* GeLa4Te3 (Cmmm), aluminum replacing germanium (Al_Ge), 1 in 4: r2SCAN+SOC (remark: doubtful: it includes the strain energy of another functional's geometry) substitution energy 1.96 eV